Relaxed structures from a DFT study of N on O's site near the interface of SiO2 on the polar faces of Al0.25Ga0.75N

They can include metastable forms and reference structures, such as a clean host or a free molecule. Learned potentials proposed many of the starting structures, and made any amorphous part.

A periodic cell (Al20Ga59H6N76O72Si33, charge +1), relaxed in HSE06:
266
Lattice="11.4786 0 0 -0.4415 11.4701 0 0.8757 -0.6175 24.9292" pbc="T T T"
N 8.373 7.184 0.453
N 2.259 8.792 0.532
N 5.324 7.942 0.593
N 4.551 11.017 0.582
N 9.335 4.146 0.657
N 6.171 4.872 0.733
N 3.219 5.661 0.733
N 0.09 6.421 0.679
N 1.81 0.35 0.827
N 0.965 3.351 0.833
N 10.694 9.532 0.818
N 7.702 10.293 0.827
N 10.302 1.103 0.893
N 7.156 1.878 0.855
N 4.06 2.653 0.953
Ga 7.961 5.389 1.237
Ga 10.215 7.684 1.208
Ga 3.655 0.814 1.313
Ga 11.089 4.667 1.324
Ga 1.844 6.975 1.296
Ga 7.132 8.494 1.297
Ga 4.025 9.272 1.272
Al 0.98 10.024 1.31
Ga 6.727 0.068 1.359
Al 0.527 1.609 1.425
Ga 8.951 2.374 1.38
Ga 2.711 3.92 1.446
Al 4.944 6.141 1.359
Al 9.417 10.826 1.404
Ga 5.837 3.143 1.496
N 7.97 5.429 3.215
N 10.204 7.694 3.182
N 7.08 8.46 3.23
N 4.049 9.201 3.228
N 1.036 9.955 3.205
N 6.705 0.068 3.289
N 3.66 0.823 3.273
N 0.567 1.614 3.29
N 8.912 2.385 3.319
N 11.108 4.666 3.262
N 4.942 6.205 3.251
N 1.906 6.982 3.258
N 9.375 10.768 3.275
N 5.844 3.186 3.398
N 2.745 3.968 3.363
Ga 10.708 9.475 3.848
Ga 1.883 0.304 3.877
Ga 10.259 1.1 3.9
Ga 4.062 2.628 3.945
Ga 0.963 3.408 3.934
Ga 9.329 4.188 3.906
Al 6.257 4.956 3.908
Al 3.201 5.722 3.909
Ga 0.093 6.455 3.869
Ga 8.445 7.199 3.875
Al 5.361 7.961 3.877
Al 2.317 8.729 3.888
Ga 7.594 10.252 3.899
Ga 4.511 11.002 3.927
Ga 7.151 1.858 3.956
N 1.88 0.319 5.815
N 10.257 1.095 5.829
N 9.383 4.197 5.846
N 6.265 4.955 5.799
N 3.18 5.734 5.803
N 0.129 6.433 5.832
N 8.459 7.227 5.818
N 5.356 8.003 5.773
N 2.348 8.716 5.8
N 10.711 9.491 5.788
N 7.56 10.288 5.845
N 7.133 1.822 5.883
N 4.058 2.627 5.875
N 0.939 3.426 5.859
N 4.538 10.987 5.877
Ga 0.551 1.607 6.446
Ga 8.924 2.382 6.439
Al 11.125 4.677 6.437
Al 1.874 6.959 6.415
Ga 10.239 7.72 6.436
Al 4.085 9.231 6.449
Ga 0.995 10.004 6.437
Ga 9.367 10.766 6.419
Al 6.71 0.07 6.47
Ga 3.644 0.824 6.474
Ga 5.841 3.169 6.482
Ga 2.727 3.938 6.451
Ga 8.022 5.444 6.5
Ga 4.956 6.224 6.507
Ga 7.118 8.488 6.486
N 11.134 4.653 8.315
N 1.887 6.944 8.314
N 9.374 10.759 8.345
N 6.708 0.094 8.357
N 3.623 0.869 8.425
N 0.589 1.569 8.38
N 8.925 2.374 8.352
N 5.816 3.211 8.431
N 2.769 3.904 8.384
N 7.986 5.425 8.445
N 10.217 7.745 8.371
N 7.082 8.466 8.441
N 4.124 9.209 8.357
N 1.008 10.063 8.401
N 5.012 6.226 8.494
Ga 10.251 1.088 8.946
Al 4.074 2.664 8.945
Ga 0.071 6.451 8.916
Ga 2.334 8.736 8.919
Al 1.889 0.353 8.979
Ga 7.16 1.894 9.016
Ga 0.986 3.38 9.011
Ga 9.367 4.152 9.004
Ga 3.228 5.669 9.042
Ga 10.693 9.514 9.02
Ga 7.602 10.269 8.985
Ga 4.521 11.015 9.008
Al 6.28 4.932 9.134
Ga 8.458 7.218 9.087
Al 5.377 7.991 9.149
N 10.256 1.107 10.844
N 4.055 2.692 10.794
N 11.588 6.485 10.826
N 1.913 0.363 10.918
N 0.961 3.303 10.948
N 9.398 4.096 10.914
N 2.304 8.683 10.878
N 7.639 10.285 10.893
N 7.222 1.9 10.955
N 3.164 5.711 11.032
N 8.486 7.227 11.021
N 10.728 9.56 11.004
N 4.492 11.002 10.993
N 6.292 4.913 11.085
N 5.309 8.069 11.125
Al 1.822 6.935 11.208
Ga 3.712 0.937 11.361
Ga 1.052 10.034 11.39
Ga 6.748 0.108 11.518
Al 0.503 1.543 11.5
Al 8.988 2.358 11.533
Ga 11.165 4.667 11.492
Ga 9.371 10.832 11.521
Ga 5.8 3.071 11.609
Ga 2.709 3.867 11.663
Ga 8.136 5.399 11.672
Ga 10.274 7.721 11.707
Ga 7.182 8.535 11.671
Al 3.915 9.318 11.702
Ga 4.961 6.208 11.786
O 11.733 0.976 13.121
O 5.191 2.118 13.113
O 9.321 2.147 13.22
H 2.758 3.706 13.183
O 11.451 5.186 13.204
H 10.53 7.87 13.215
O 2.908 9.658 13.192
O 6.945 -0.104 13.277
O 8.775 5.319 13.364
O 7.577 8.917 13.422
O 5.098 6.076 13.602
O 9.122 11.057 13.642
Si 10.328 1.107 13.91
Si 7.556 10.411 14.003
Si 10.169 5.275 14.164
Si 5.346 2.347 14.712
O 3.459 7.698 14.78
Si 3.205 9.273 14.771
O 6.501 3.504 14.857
Si 4.296 6.338 14.975
O 4.548 10.084 15.062
O 10.278 4.016 15.165
O 3.132 5.218 15.162
O 10.22 6.569 15.173
O 3.886 2.735 15.305
O 10.696 1.477 15.438
O 5.802 1.077 15.592
O 1.278 3.214 15.613
O 7.102 10.528 15.554
Si 2.782 3.788 15.825
Si 11.19 2.962 15.945
O 2.078 9.525 15.92
Si 5.571 10.986 15.906
O 7.914 5.614 15.968
Si 7.278 4.101 16.141
O 5.227 6.497 16.331
Si 9.114 6.698 16.323
O 8.84 8.3 16.576
O 8.311 3.023 16.751
O 11.151 9.642 16.79
O 6.126 4.256 17.279
Si 1.205 9.378 17.282
O 2.909 4.011 17.399
Si 9.675 9.401 17.435
O 5.201 10.656 17.434
O 10.801 3.096 17.524
Si 5.757 5.768 17.706
O 8.816 10.756 17.698
O 9.644 6.22 17.779
Si 9.265 3.005 18.065
O 1.32 7.955 18.11
O 1.706 10.512 18.35
O 7.079 6.312 18.535
O 4.529 5.702 18.746
Si 3.261 4.689 18.79
O 9.111 1.641 18.885
Si 8.593 5.8 18.935
O 10.041 8.928 18.949
Si 5.664 -0.431 18.988
Si 8.729 0.098 19.017
O 8.768 4.193 19.064
O 4.715 0.865 19.234
O 7.171 -0.029 19.323
O 2.025 5.607 19.279
Si 1.587 7.14 19.509
O 3.612 3.423 19.713
O 4.797 9.681 19.821
Si 1.978 -0.405 19.868
O 2.271 1.18 19.971
Si 3.744 1.87 20.07
O 9.059 6.493 20.315
O 2.8 7.902 20.292
Si 10.175 9.856 20.275
O 8.998 10.937 20.33
O 11.542 10.689 20.376
O 11.735 6.992 20.463
Si 3.646 9.175 20.83
O 2.575 10.385 20.925
Si 10.274 7.17 21.128
O 10.06 8.743 21.422
O 4.373 1.985 21.549
O 5.782 -0.224 22.073
N 4.116 8.747 22.529
Si 5.213 1.169 22.611
O 10.063 6.549 22.654
O 5.522 8.588 22.95
O 5.305 4.142 23.248
O 11.399 4.302 23.241
O 1.75 7.217 23.212
O 7.252 6.255 23.283
O 1.483 0.742 23.449
O 6.404 1.895 23.442
O 10.157 1.914 23.367
O 8.717 4.123 23.373
O 2.676 4.522 23.391
O 4.531 6.499 23.545
O 8.368 8.321 23.527
O 7.615 10.828 23.544
O 2.031 9.749 23.615
O 10.207 10.303 23.628
Ga 5.866 10.424 23.576
O 4.081 0.592 23.71
Ga 6.975 3.674 23.733
Ga 1.175 5.527 23.661
Si 8.816 6.75 23.654
Si 2.817 8.301 23.676
Ga 11.209 0.551 23.845
Si 10.153 3.464 23.77
Si 5.981 7.147 23.785
Si 4.113 4.946 23.876
Si 2.674 -0.155 23.989
Si 8.74 9.818 23.996
H 1.896 2.745 24.74
H 11.544 9.016 24.728
H 7.976 1.24 24.763
H 5.026 2.081 24.871

A periodic cell (Al20Ga59H6N76O72Si33, charge +1), relaxed in HSE06:
266
Lattice="11.4786 0 0 -0.4415 11.4701 0 0.8757 -0.6175 24.9292" pbc="T T T"
N 8.469 7.157 0.477
N 2.307 8.777 0.528
N 5.383 7.913 0.637
N 4.593 11.019 0.561
N 1.866 0.316 0.745
N 9.391 4.131 0.673
N 6.228 4.882 0.741
N 3.281 5.7 0.713
N 0.146 6.392 0.704
N 7.208 1.883 0.846
N 1.029 3.345 0.829
N 10.761 9.522 0.8
N 7.764 10.292 0.842
N 10.358 1.102 0.898
N 4.122 2.656 0.945
Ga 10.278 7.674 1.225
Ga 6.769 0.063 1.322
Ga 3.721 0.803 1.292
Ga 8.023 5.383 1.256
Ga 1.881 6.965 1.343
Ga 7.21 8.487 1.3
Ga 4.098 9.283 1.271
Al 1.042 10.007 1.292
Al 0.591 1.591 1.406
Ga 8.999 2.36 1.394
Ga 2.776 3.926 1.426
Ga 11.139 4.643 1.351
Al 5.011 6.152 1.378
Al 9.478 10.82 1.404
Ga 5.898 3.147 1.486
N 8.025 5.422 3.232
N 10.263 7.69 3.196
N 7.14 8.454 3.239
N 4.1 9.198 3.232
N 1.092 9.951 3.189
N 6.756 0.064 3.275
N 3.706 0.821 3.258
N 0.628 1.602 3.273
N 8.965 2.375 3.33
N 2.798 3.972 3.347
N 11.159 4.654 3.281
N 4.992 6.198 3.266
N 1.955 6.976 3.281
N 9.436 10.762 3.277
N 5.899 3.182 3.394
Ga 1.938 0.297 3.877
Ga 10.319 1.091 3.905
Ga 4.114 2.624 3.935
Ga 1.021 3.395 3.934
Ga 9.377 4.176 3.923
Al 6.309 4.949 3.918
Al 3.255 5.715 3.923
Ga 0.138 6.445 3.891
Ga 8.499 7.196 3.889
Al 5.416 7.96 3.88
Al 2.372 8.732 3.895
Ga 10.765 9.472 3.856
Ga 7.646 10.253 3.896
Ga 4.565 11.003 3.919
Ga 7.199 1.846 3.956
N 1.927 0.314 5.812
N 10.309 1.088 5.837
N 6.313 4.95 5.806
N 3.224 5.728 5.812
N 0.171 6.426 5.848
N 8.51 7.224 5.834
N 5.404 8.001 5.777
N 2.392 8.714 5.806
N 10.762 9.487 5.795
N 7.611 10.287 5.849
N 7.18 1.816 5.886
N 4.103 2.622 5.869
N 0.985 3.415 5.859
N 9.429 4.19 5.86
N 4.585 10.987 5.874
Ga 8.971 2.371 6.447
Al 11.172 4.667 6.449
Al 1.917 6.955 6.423
Al 4.132 9.231 6.449
Ga 1.041 10.005 6.45
Ga 9.418 10.759 6.436
Al 6.756 0.065 6.475
Ga 3.687 0.819 6.478
Ga 0.601 1.597 6.464
Ga 5.886 3.163 6.483
Ga 2.77 3.929 6.454
Ga 8.068 5.441 6.513
Ga 5.003 6.222 6.508
Ga 10.288 7.721 6.458
Ga 7.166 8.488 6.493
N 11.174 4.643 8.327
N 1.921 6.939 8.319
N 6.751 0.088 8.367
N 3.66 0.864 8.428
N 0.634 1.557 8.4
N 8.966 2.365 8.362
N 5.854 3.208 8.433
N 2.801 3.895 8.385
N 10.264 7.75 8.397
N 4.166 9.211 8.357
N 1.053 10.067 8.406
N 9.426 10.748 8.368
N 8.025 5.424 8.459
N 5.051 6.226 8.493
N 7.124 8.465 8.45
Al 4.109 2.658 8.943
Ga 0.106 6.441 8.93
Ga 2.37 8.738 8.914
Al 1.935 0.344 9.025
Ga 10.294 1.081 8.964
Ga 7.197 1.891 9.02
Ga 1.021 3.368 9.032
Ga 9.405 4.145 9.014
Ga 3.267 5.662 9.032
Ga 7.648 10.265 8.999
Ga 4.556 11.018 9.015
Al 6.312 4.931 9.137
Ga 8.5 7.221 9.102
Al 5.414 7.991 9.147
Ga 10.761 9.518 9.069
N 4.08 2.7 10.784
N 0.143 6.471 10.847
N 2.346 8.667 10.849
N 10.285 1.101 10.863
N 9.423 4.092 10.923
N 7.682 10.282 10.914
N 1.964 0.36 10.969
N 7.245 1.902 10.963
N 0.982 3.29 10.974
N 3.194 5.702 11.014
N 8.52 7.232 11.039
N 4.521 11.005 11.005
N 6.308 4.916 11.094
N 5.335 8.071 11.128
N 10.81 9.565 11.062
Al 1.862 6.93 11.175
Ga 3.763 0.962 11.426
Ga 6.784 0.104 11.518
Al 0.532 1.521 11.54
Al 9.013 2.355 11.545
Ga 11.188 4.657 11.517
Ga 9.42 10.821 11.541
Ga 5.816 3.069 11.601
Ga 1.157 10.027 11.556
Ga 2.738 3.87 11.657
Ga 8.154 5.396 11.667
Ga 10.319 7.722 11.726
Ga 7.208 8.534 11.686
Al 3.93 9.316 11.654
Ga 4.97 6.21 11.786
O 5.122 2.077 13.083
O 2.689 9.719 13.104
O 11.708 0.916 13.15
O 9.329 2.139 13.233
H 2.786 3.751 13.18
O 11.4 5.156 13.241
H 10.543 7.848 13.241
O 6.927 -0.067 13.286
O 8.718 5.279 13.376
O 7.517 8.927 13.449
O 5.005 6.111 13.612
O 9.072 11.049 13.733
Si 10.305 1.084 13.946
Si 7.487 10.417 14.04
Si 10.107 5.26 14.184
Si 5.253 2.347 14.686
O 3.338 7.763 14.703
Si 3.017 9.33 14.7
O 6.422 3.489 14.828
O 4.356 10.171 14.935
Si 4.188 6.405 14.966
O 3.791 2.78 15.234
O 10.198 4.026 15.218
O 3.033 5.281 15.203
O 10.13 6.576 15.167
O 10.67 1.484 15.467
O 5.68 1.088 15.597
O 6.91 10.487 15.563
O 1.202 3.265 15.68
Si 2.718 3.824 15.834
O 1.887 9.597 15.829
O 7.809 5.622 15.935
Si 5.383 10.983 15.875
Si 11.115 2.974 15.993
Si 7.174 4.114 16.119
O 5.117 6.592 16.322
Si 9.002 6.705 16.298
O 8.673 8.298 16.529
O 10.939 9.68 16.687
O 8.191 3.043 16.769
O 5.997 4.312 17.222
Si 0.998 9.509 17.191
O 2.94 3.971 17.41
Si 9.483 9.429 17.372
O 4.9 10.631 17.379
O 10.686 3.076 17.565
O 8.612 10.777 17.649
Si 5.668 5.828 17.675
O 9.544 6.238 17.754
Si 9.14 3.006 18.088
O 1.207 8.135 18.073
O 1.408 10.746 18.179
O 6.998 6.342 18.505
O 4.46 5.763 18.737
Si 3.186 4.763 18.767
Si 5.378 -0.338 18.912
O 8.95 1.633 18.898
Si 8.506 5.83 18.928
O 9.876 8.958 18.877
Si 8.481 0.102 18.965
O 4.47 0.999 19.092
O 8.669 4.219 19.074
O 1.93 5.724 19.093
O 6.902 0.064 19.166
Si 1.476 7.233 19.415
Si 1.627 -0.174 19.693
O 3.458 3.567 19.807
O 2.064 1.368 19.904
O 4.447 9.893 19.878
Si 3.577 1.981 20.038
O 11.593 -0.486 20.139
Si 9.943 9.915 20.188
O 8.974 6.544 20.299
O 2.661 7.96 20.277
O 8.627 10.825 20.282
O 11.643 7.02 20.359
Si 3.231 9.371 20.814
O 2.099 10.491 20.753
Si 10.219 7.217 21.079
O 10.046 8.807 21.348
O 4.316 1.969 21.477
O 5.87 -0.12 22.068
Si 5.255 1.261 22.553
O 10.13 6.534 22.589
N 3.45 9.247 22.632
O 6.024 8.593 23.03
O 11.473 4.237 23.246
O 5.446 4.524 23.183
O 1.786 7.154 23.257
O 2.268 9.883 23.271
O 1.52 0.781 23.448
O 10.165 1.906 23.378
O 6.368 2.118 23.353
O 8.804 4.176 23.391
O 2.761 4.559 23.366
O 7.362 6.255 23.361
Ga 5.925 10.345 23.472
O 4.446 6.757 23.554
O 8.621 8.306 23.572
O 10.281 10.323 23.63
O 7.68 10.853 23.598
O 4.144 0.734 23.692
Ga 7.031 3.823 23.719
Ga 1.199 5.474 23.692
Si 8.938 6.727 23.667
Si 3.109 7.915 23.686
Si 10.199 3.45 23.791
Si 6.142 7.252 23.81
Si 2.775 -0.057 23.924
Ga 11.248 0.567 23.854
Si 4.155 5.064 23.873
Si 8.811 9.83 24.004
H 1.94 2.74 24.736
H 11.582 8.989 24.71
H 8.054 1.244 24.752
H 5.099 2.078 24.863

A periodic cell (Al20Ga59H6N76O72Si33, net moment 1 μB), relaxed in HSE06:
266
Lattice="11.4786 0 0 -0.4415 11.4701 0 0.8757 -0.6175 24.9292" pbc="T T T"
N 8.489 7.148 0.506
N 2.272 8.812 0.512
N 4.597 11.019 0.577
N 9.392 4.129 0.7
N 3.287 5.703 0.724
N 0.15 6.415 0.728
N 5.409 7.914 0.685
N 6.229 4.872 0.761
N 1.87 0.384 0.877
N 10.362 1.11 0.944
N 7.208 1.879 0.875
N 1.025 3.37 0.861
N 10.74 9.539 0.865
N 7.77 10.295 0.864
N 4.119 2.665 0.957
Ga 10.283 7.686 1.249
Ga 4.078 9.272 1.237
Ga 6.767 0.054 1.33
Ga 3.734 0.815 1.313
Ga 8.02 5.381 1.265
Ga 1.904 7.002 1.297
Ga 7.21 8.486 1.313
Al 1.03 10.045 1.321
Ga 8.997 2.365 1.415
Ga 2.781 3.952 1.426
Ga 11.142 4.669 1.356
Al 5.011 6.155 1.383
Al 9.47 10.832 1.446
Al 0.584 1.63 1.466
Ga 5.894 3.145 1.506
N 10.264 7.699 3.226
N 4.096 9.203 3.233
N 1.089 9.964 3.226
N 6.758 0.067 3.293
N 3.717 0.832 3.289
N 0.619 1.624 3.329
N 11.159 4.668 3.298
N 8.026 5.428 3.25
N 4.997 6.2 3.283
N 1.961 6.989 3.275
N 7.148 8.461 3.261
N 9.432 10.774 3.318
N 8.962 2.384 3.357
N 5.899 3.185 3.417
N 2.8 3.979 3.361
Ga 1.942 0.31 3.885
Ga 10.314 1.103 3.93
Ga 4.112 2.634 3.946
Ga 1.023 3.417 3.949
Ga 9.38 4.187 3.931
Al 6.31 4.955 3.924
Al 3.254 5.728 3.916
Ga 0.152 6.459 3.886
Ga 8.502 7.201 3.899
Al 5.414 7.967 3.873
Al 2.374 8.737 3.894
Ga 10.766 9.48 3.872
Ga 7.644 10.256 3.91
Ga 4.565 11 3.92
Ga 7.197 1.848 3.966
N 1.931 0.322 5.829
N 6.317 4.955 5.819
N 3.227 5.737 5.817
N 5.407 8.007 5.783
N 2.396 8.719 5.818
N 10.764 9.494 5.817
N 10.311 1.094 5.864
N 7.182 1.82 5.902
N 4.106 2.63 5.886
N 0.989 3.426 5.879
N 9.433 4.196 5.876
N 0.178 6.433 5.858
N 8.514 7.228 5.851
N 7.613 10.291 5.87
N 4.589 10.99 5.886
Al 1.921 6.962 6.425
Ga 9.42 10.764 6.444
Al 6.758 0.068 6.481
Ga 3.693 0.823 6.478
Ga 0.607 1.605 6.468
Ga 8.973 2.379 6.453
Ga 5.889 3.168 6.486
Ga 2.774 3.94 6.456
Al 11.175 4.677 6.453
Ga 8.071 5.446 6.517
Ga 5.005 6.229 6.503
Ga 10.293 7.725 6.46
Ga 7.167 8.49 6.495
Al 4.136 9.235 6.45
Ga 1.047 10.013 6.452
N 11.178 4.649 8.336
N 1.926 6.943 8.328
N 6.755 0.091 8.377
N 3.667 0.867 8.435
N 0.642 1.561 8.411
N 8.971 2.368 8.372
N 5.86 3.212 8.441
N 2.806 3.902 8.391
N 10.269 7.753 8.405
N 4.173 9.213 8.364
N 1.059 10.073 8.416
N 9.431 10.751 8.38
N 8.03 5.427 8.468
N 5.057 6.229 8.497
N 7.128 8.465 8.46
Al 4.113 2.661 8.938
Ga 0.111 6.445 8.932
Ga 2.377 8.743 8.911
Al 1.945 0.35 9.029
Ga 10.302 1.085 8.965
Ga 7.203 1.893 9.018
Ga 1.028 3.374 9.03
Ga 9.41 4.148 9.015
Ga 3.274 5.666 9.03
Ga 7.653 10.266 8.998
Ga 4.559 11.021 9.017
Al 6.317 4.935 9.136
Ga 8.507 7.223 9.102
Al 5.419 7.991 9.149
Ga 10.768 9.52 9.067
N 4.084 2.707 10.778
N 2.355 8.672 10.848
N 10.296 1.101 10.867
N 9.431 4.091 10.926
N 0.15 6.473 10.852
N 7.689 10.279 10.914
N 1.978 0.365 10.978
N 7.254 1.9 10.963
N 0.99 3.293 10.974
N 3.202 5.707 11.015
N 8.53 7.229 11.041
N 4.528 11.005 11.009
N 6.315 4.918 11.096
N 5.341 8.066 11.139
N 10.818 9.564 11.065
Al 1.871 6.935 11.164
Ga 3.782 0.971 11.443
Ga 6.791 0.102 11.514
Al 0.543 1.525 11.539
Al 9.021 2.353 11.543
Ga 11.196 4.658 11.514
Ga 1.165 10.029 11.546
Ga 9.428 10.819 11.533
Ga 5.823 3.069 11.58
Ga 2.745 3.874 11.65
Ga 8.162 5.394 11.664
Ga 10.327 7.722 11.729
Ga 7.216 8.531 11.68
Al 3.937 9.317 11.657
Ga 4.974 6.204 11.796
O 5.12 2.034 13.048
O 2.706 9.702 13.111
O 11.722 0.935 13.155
O 9.327 2.128 13.233
H 2.796 3.764 13.174
O 11.404 5.144 13.243
H 10.544 7.84 13.246
O 6.947 -0.079 13.281
O 8.721 5.266 13.375
O 7.539 8.915 13.444
O 4.995 6.059 13.624
O 9.094 11.038 13.716
Si 10.312 1.078 13.939
Si 7.512 10.406 14.028
Si 10.11 5.241 14.182
Si 5.252 2.313 14.65
O 3.333 7.719 14.692
Si 3.038 9.292 14.697
O 6.422 3.454 14.796
O 4.399 10.105 14.917
Si 4.18 6.363 14.978
O 3.78 2.74 15.172
O 10.199 4.001 15.209
O 3.028 5.242 15.245
O 10.131 6.549 15.174
O 10.663 1.461 15.468
O 5.676 1.056 15.557
O 6.944 10.481 15.552
O 1.197 3.233 15.677
Si 2.722 3.764 15.831
O 1.915 9.559 15.832
Si 5.408 10.956 15.846
O 7.8 5.59 15.916
Si 11.11 2.95 15.992
Si 7.171 4.079 16.093
O 5.101 6.556 16.338
Si 8.995 6.667 16.299
O 8.683 8.261 16.534
O 8.189 3.009 16.746
O 10.962 9.643 16.669
O 5.988 4.263 17.188
Si 1.012 9.41 17.184
O 4.927 10.625 17.343
O 2.986 3.824 17.402
Si 9.513 9.387 17.368
O 10.676 3.055 17.561
O 8.652 10.738 17.637
Si 5.642 5.763 17.68
O 9.519 6.18 17.751
O 1.148 7.975 17.971
Si 9.128 2.966 18.075
O 1.461 10.576 18.237
O 6.971 6.28 18.507
O 4.434 5.651 18.737
Si 3.17 4.635 18.763
Si 5.419 -0.412 18.896
O 8.95 1.589 18.876
Si 8.483 5.776 18.929
O 9.912 8.913 18.867
Si 8.521 0.046 18.961
O 1.88 5.574 19.018
O 4.53 0.927 19.133
O 8.641 4.165 19.066
O 6.947 -0.034 19.161
Si 1.446 7.097 19.329
Si 1.715 -0.347 19.763
O 3.432 3.453 19.818
O 4.493 9.76 19.755
O 2.125 1.203 19.961
Si 3.609 1.876 20.089
O 2.68 7.826 20.083
Si 9.987 9.841 20.201
O 11.231 10.863 20.201
O 8.963 6.488 20.291
O 11.633 6.921 20.315
O 8.697 10.79 20.273
Si 3.336 9.16 20.721
O 2.196 10.301 20.802
Si 10.225 7.13 21.077
O 10.063 8.72 21.341
O 4.327 1.902 21.531
O 5.859 -0.203 22.059
N 3.75 8.877 22.385
Si 5.247 1.159 22.606
O 10.118 6.451 22.578
O 6.238 8.579 23.1
O 5.38 4.26 23.216
O 11.48 4.254 23.307
O 1.591 7.269 23.281
O 10.201 1.899 23.395
O 6.393 1.969 23.418
O 8.785 4.089 23.401
O 2.765 4.679 23.353
O 7.409 6.223 23.419
O 1.548 0.852 23.525
O 4.651 6.644 23.549
Ga 5.961 10.302 23.476
O 8.757 8.302 23.597
Si 2.703 8.35 23.645
O 10.304 10.343 23.644
O 7.709 10.859 23.619
O 4.134 0.578 23.722
Ga 7.017 3.731 23.74
Ga 1.199 5.537 23.704
Si 8.966 6.718 23.692
O 1.954 9.824 23.694
Si 10.208 3.44 23.814
Si 6.16 7.211 23.837
Ga 11.277 0.573 23.893
Si 4.204 5.088 23.851
Si 2.71 -0.097 24.047
Si 8.84 9.833 24.023
H 8.045 1.238 24.781
H 1.924 2.731 24.767
H 11.568 9.023 24.775
H 5.113 2.086 24.874
